DFT results

When a-Si0.95Y0.05O1.98 is calculated with r2SCAN+rVV10 (remark: a learned potential made the glass), the density is 2.396 g/cc, the elastic modulus is 67.9 GPa, the average cation coordination number is 4.08, the average nearest-neighbor bond length is 1.665 Å and the formation energy relative to the pure elements is -3.00 eV/atom. We ran r2SCAN+rVV10 on amorphous hafnium lutetium silicon oxynitride (Lu/(Hf+Lu+Si) = 0.39, Si/(Hf+Lu+Si) = 0.11, N/(N+O) = 0.47) (remark: a learned potential made the glass) and found that its density is 9.148 g/cc, its elastic modulus is 146 GPa, its average cation coordination number is 5.60, its average nearest-neighbor bond length is 2.157 Å and its formation energy relative to the pure elements is -2.68 eV/atom. When amorphous Hf64Al36 oxynitride with 50% N is calculated with r2SCAN+rVV10 (remark: a learned potential made the glass), the density is 8.014 g/cc, the elastic modulus is 171 GPa, the average cation coordination number is 5.26, the average nearest-neighbor bond length is 2.051 Å and the formation energy relative to the pure elements is -2.51 eV/atom. When amorphous In40Sn40W20 oxide is calculated with r2SCAN+rVV10 (remark: a learned potential made the glass), the density is 6.697 g/cc, the elastic modulus is 102 GPa, the average cation coordination number is 5.69, the average nearest-neighbor bond length is 2.063 Å and the formation energy relative to the pure elements is -1.89 eV/atom. When a-Se0.55Ge0.33As0.12 is calculated with r2SCAN+rVV10 (remark: a learned potential made the glass), the density is 4.436 g/cc, the elastic modulus is 20.7 GPa, the mean number of nearest neighbours is 2.77, the average nearest-neighbor bond length is 2.415 Å and the formation energy relative to the pure elements is -0.140 eV/atom. When amorphous lanthanum silicon magnesium oxynitride (Si/(La+Si+Mg) = 0.22, Mg/(La+Si+Mg) = 0.11, N/(N+O) = 0.22) is calculated with r2SCAN+rVV10 (remark: a learned potential made the glass), the density is 5.450 g/cc, the elastic modulus is 85.8 GPa, the average cation coordination number is 5.76, the average nearest-neighbor bond length is 2.343 Å and the formation energy relative to the pure elements is -3.01 eV/atom. We ran r2SCAN+rVV10 on a-Bi0.6W0.4O2.1 (remark: a learned potential made the glass) and found that its density is 7.767 g/cc, its elastic modulus is 48.6 GPa, its average cation coordination number is 5.56, its average nearest-neighbor bond length is 2.156 Å and its formation energy relative to the pure elements is -1.85 eV/atom. We ran r2SCAN+rVV10 on a-In0.78Zn0.15Zr0.07O1.46 (remark: a learned potential made the glass) and found that its density is 6.687 g/cc, its elastic modulus is 110 GPa, its average cation coordination number is 5.51, its average nearest-neighbor bond length is 2.140 Å and its formation energy relative to the pure elements is -1.91 eV/atom. When a-La0.9Zr0.1O1.55 is calculated with r2SCAN+rVV10 (remark: a learned potential made the glass), the density is 6.058 g/cc, the elastic modulus is 74.1 GPa, the average cation coordination number is 6.22, the average nearest-neighbor bond length is 2.417 Å and the formation energy relative to the pure elements is -3.66 eV/atom. When amorphous Zr52Hf25La23 oxide is calculated with r2SCAN+rVV10 (remark: a learned potential made the glass), the density is 6.606 g/cc, the elastic modulus is 127 GPa, the average cation coordination number is 6.62, the average nearest-neighbor bond length is 2.226 Å and the formation energy relative to the pure elements is -3.72 eV/atom. We ran r2SCAN+rVV10 on amorphous silicon oxynitride (N/(N+O) = 0.55) (remark: a learned potential made the glass) and found that its density is 2.822 g/cc, its elastic modulus is 177 GPa, its average cation coordination number is 3.99, its average nearest-neighbor bond length is 1.699 Å and its formation energy relative to the pure elements is -1.79 eV/atom. We ran r2SCAN+rVV10 on a-As0.45Se0.35S0.2 (remark: a learned potential made the glass) and found that its density is 4.015 g/cc, its elastic modulus is 16.0 GPa, its mean number of nearest neighbours is 2.45, its average nearest-neighbor bond length is 2.387 Å and its formation energy relative to the pure elements is -0.0374 eV/atom. When amorphous silicon aluminum oxynitride (Al/(Si+Al) = 0.18, N/(N+O) = 0.65) is calculated with r2SCAN+rVV10 (remark: a learned potential made the glass), the density is 2.939 g/cc, the elastic modulus is 202 GPa, the average cation coordination number is 4.03, the average nearest-neighbor bond length is 1.732 Å and the formation energy relative to the pure elements is -1.70 eV/atom. When amorphous silicon boron oxynitride (B/(Si+B) = 0.33, N/(N+O) = 0.18) is calculated with r2SCAN+rVV10 (remark: a learned potential made the glass), the density is 2.244 g/cc, the elastic modulus is 68.3 GPa, the average cation coordination number is 3.64, the average nearest-neighbor bond length is 1.579 Å and the formation energy relative to the pure elements is -2.43 eV/atom. When amorphous silicon yttrium tantalum oxynitride (Y/(Si+Y+Ta) = 0.39, Ta/(Si+Y+Ta) = 0.22, N/(N+O) = 0.23) is calculated with a learned potential, the density is 5.078 g/cc, the total atom concentration is 74.06 atoms/nm³ and the average cation coordination number is 5.338. We ran r2SCAN+rVV10 on a-Te0.47Sb0.43Ge0.1 (remark: a learned potential made the glass) and found that its density is 5.861 g/cc, its elastic modulus is 23.1 GPa, its mean number of nearest neighbours is 2.79, its average nearest-neighbor bond length is 2.851 Å and its formation energy relative to the pure elements is 0.0473 eV/atom.